Within r2SCAN, a (11-20) slab of In<sub>14</sub>Cd<sub>9</sub>GeS<sub>32</sub> (No. 160) is found to have a specific surface energy of 0.60 J m⁻².
A (221) slab of NiSO<sub>4</sub> (No. 63) was studied in r²SCAN+U, where its specific surface energy equals 0.83 J m⁻².
Within r2SCAN, a (101) slab of Be<sub>23</sub>Zn<sub>8</sub>GeTe<sub>32</sub> (No. 111) is found to have a specific surface energy of 0.33 J m⁻².
A (211) slab of Al<sub>6</sub>Ca<sub>4</sub>O<sub>13</sub> (No. 217) was studied in r2SCAN (remark: may be polar), where its specific surface energy equals 1.79 J m⁻².
The (101) surface of kesterite Cu2ZnSiS4 (I-4) was studied in r2SCAN, where its specific surface energy equals 0.53 J m⁻².
A (01-18) slab of Sr<sub>2</sub>P (No. 166) was studied in r2SCAN (remark: perhaps lowered by a distortion), where its specific surface energy equals 0.47 J m⁻².
A (010) slab of MgSi<sub>2</sub>O<sub>5</sub> (No. 52) was studied in r2SCAN (remark: perhaps lowered by a distortion), where its specific surface energy equals 1.27 J m⁻².
Within r²SCAN+rVV10, the (210) surface of CdZn3Te4 (P-43m) is found to have a specific surface energy of 0.51 J m⁻².
The (10-1) surface of TbLu3Fe4Si8 (Pm) (no spin) was studied in r2SCAN, where its specific surface energy equals 1.80 J m⁻².
A (120) slab of Y<sub>2</sub>C<sub>3</sub>O<sub>9</sub> (No. 38) was studied in r2SCAN, where its specific surface energy equals 0.83 J m⁻².
Within r2SCAN, a (101) slab of NiLaSi<sub>2</sub> (No. 63) (nonmagnetic calculation) is found to have a specific surface energy of 1.45 J m⁻².
The (001) surface of IrGe (Pnma) was studied in r2SCAN, where its specific surface energy equals 1.61 J m⁻².